Relaxed structures from a DFT study of the gas-phase reaction Mo(MeCp)(CO)(NO) + Si(NH2)(OSiH3)3 → MoH(NHSi(OSiH3)3)(MeCp)(CO)(NO); second reactant: a molecular model of an amino group on oxide, surface modeled: silicon oxynitride

They can include metastable forms and fragments. Learned potentials proposed many of the starting structures.

A free molecule (7 C, 18 H, 1 Mo, 2 N, 5 O and 4 Si atoms, singlet), relaxed in ωB97X-D3(BJ):
37
pbc="F F F"
Mo 0.045 0.3 1.727
C -1.119 3.084 -0.055
H -0.778 2.572 -0.965
H -2.194 2.89 0.07
H -0.981 4.169 -0.186
C -0.342 2.618 1.136
C -0.854 2.397 2.444
H -1.891 2.533 2.753
C 0.235 2.028 3.291
H 0.176 1.834 4.36
C 1.414 1.987 2.499
H 2.415 1.737 2.849
C 1.053 2.341 1.162
H 1.731 2.413 0.314
C -1.306 -1.185 2.193
O -2.037 -2.006 2.472
H 0.038 -0.319 3.303
N -0.984 0.051 -0.086
H -1.948 0.352 -0.125
Si -0.575 -1.203 -1.125
O -0.593 -2.677 -0.427
Si 0.363 -3.955 -0.069
H 1.64 -3.901 -0.821
H -0.365 -5.202 -0.418
H 0.643 -3.959 1.391
O 0.941 -1.023 -1.725
Si 1.888 0.255 -2.099
H 1.069 1.468 -2.369
H 2.677 -0.076 -3.311
H 2.82 0.56 -0.983
O -1.615 -1.231 -2.391
Si -1.376 -1.584 -3.973
H -0.783 -2.939 -4.13
H -0.461 -0.589 -4.595
H -2.689 -1.535 -4.662
N 1.381 -0.8 1.363
O 2.363 -1.406 1.188

The reactants' complex (7 C, 18 H, 1 Mo, 2 N, 5 O and 4 Si atoms, singlet), relaxed in ωB97X-D3(BJ):
37
pbc="F F F"
Mo 0.526 1.211 -1.193
C 3.142 2.066 0.76
H 3.821 1.368 0.25
H 3.745 2.895 1.165
H 2.676 1.538 1.604
C 2.1 2.59 -0.186
C 2.24 2.761 -1.598
H 3.122 2.501 -2.184
C 1.042 3.346 -2.101
H 0.843 3.591 -3.144
C 0.149 3.536 -1.018
H -0.852 3.961 -1.073
C 0.796 3.06 0.17
H 0.402 3.126 1.184
C -0.26 0.516 -2.916
O -0.708 0.118 -3.887
N 1.265 -0.381 -0.925
O 1.768 -1.42 -0.709
N -1.262 -2.381 -1.535
H -2.035 -2.366 -2.179
H -0.411 -2.731 -1.943
Si -1.487 -2.394 0.144
O -0.375 -3.37 0.809
Si 0.881 -3.331 1.86
H 0.529 -4.14 3.056
H 2.077 -3.924 1.213
H 1.179 -1.943 2.289
O -1.378 -0.935 0.863
Si -0.712 0.564 0.849
H -1.14 0.834 -0.942
H -1.756 1.527 1.297
H 0.32 0.565 1.93
O -3 -2.909 0.47
Si -4.061 -2.457 1.64
H -5.183 -3.428 1.635
H -3.408 -2.465 2.975
H -4.593 -1.097 1.368
